Calculated properties

We ran Boltzmann equation in r2SCAN+rVV10 on Cu2ZnSiTeSe3 in P1 (temperature: 300) and found that its average κL at 300 K (BTE, r2SCAN) is 5.09 W/m-K, its lowest principal lattice thermal conductivity at 300 K from the phonon Boltzmann equation with r2SCAN force constants is 4.94 W/m-K, its κL anisotropy (max/min) at 300 K from the r²SCAN phonon BTE is 1.06, its r2SCAN Boltzmann-equation mean phonon linewidth relative to frequency at 300 K is 2.15 % and its relative coherence contribution to the lattice thermal conductivity at 300 K (BTE, r2SCAN) is 2.09 %.
When Y2MnFeO6 in P21/c (temperature: 300) is calculated with Boltzmann equation in r2SCAN (remark: without scattering by spins), the average κL at 300 K (BTE, r2SCAN) is 5.38 W/m-K, the lowest principal lattice thermal conductivity at 300 K from the phonon Boltzmann equation with r2SCAN force constants is 4.91 W/m-K and the κL anisotropy (max/min) at 300 K from the r²SCAN phonon BTE is 1.15.
We ran Boltzmann equation in r2SCAN on Cu2ZnGeTeS3 in Cm and found that its average κL at 300 K (BTE, r2SCAN) is 6.49 W/m-K, its lowest principal lattice thermal conductivity at 300 K from the phonon Boltzmann equation with r2SCAN force constants is 5.82 W/m-K, its κL anisotropy (max/min) at 300 K from the r²SCAN phonon BTE is 1.25, its r2SCAN Boltzmann-equation mean phonon linewidth relative to frequency at 300 K is 2.70 % and its relative coherence contribution to the lattice thermal conductivity at 300 K (BTE, r2SCAN) is 1.76 %.
When stannite Cu2HgSiTe4 in I-42m (temperature: 300) is calculated with Boltzmann equation in r2SCAN, the average κL at 300 K (BTE, r2SCAN) is 2.50 W/m-K, the lowest principal lattice thermal conductivity at 300 K from the phonon Boltzmann equation with r2SCAN force constants is 2.12 W/m-K, the κL anisotropy (max/min) at 300 K from the r²SCAN phonon BTE is 1.27, the r2SCAN Boltzmann-equation mean phonon linewidth relative to frequency at 300 K is 2.34 % and the relative coherence contribution to the lattice thermal conductivity at 300 K (BTE, r2SCAN) is 3.31 %.